DFT results

When the gas-phase ion-pair formation e⁻ + SiF3(Me-amd) → SiF2(Me-amd)⁺ + F⁻ + e⁻ (Me-amd: N,N'-dimethylacetamidinato) is calculated with PBE0-D3(BJ)//ωB97X-D3(BJ) (remark: not checked against measurements), the thermochemical threshold energy at 0 K is 8.33 eV.
We ran r²SCAN on r²SCAN+rVV10 geometries on one Kr atom in amorphous hydrogenated silicon nitride (SiN:H) with 20 atomic percent hydrogen (simulation cell Si44N62H26) (one cell's bottleneck, 6 Si/6 N ring, center 0.92 Å from nearest undisplaced glass atom, min. contact Kr–H 2.26 Å) (remark: not checked against measurements; the glass is a bond-switching model) and found that its barrier to permeation (highest point of the easiest path through the glass, relative to the free gas) is 5.50 eV and its barrier to diffusion (highest point of the easiest path through the glass, relative to the lowest site) is 5.62 eV.
When gaseous NF2CF2 is calculated with ωB97M-V//ωB97X-D3(BJ) (remark: not checked against measurements), the adiabatic electron affinity (the anion is rearranged) is 5.34 eV.
When the reaction [C2H3O2]* + TiCl4 → Cl* + [C2H3O2]TiCl3* at a full inhibitor layer of acetic acid (bound by AcOH → C2H3O2* + ½ H2; 7.6 per nm²) on clean Ru(0001) surface (in-plane cell area 1.57 nm²) is calculated with optB88-vdW//r²SCAN+rVV10 (remark: not checked against measurements; a chelated product may be lower; a product has no bond to the surface, and might desorb), the reaction energy (from the separated reactants to the adsorbed products) is -1.13 eV.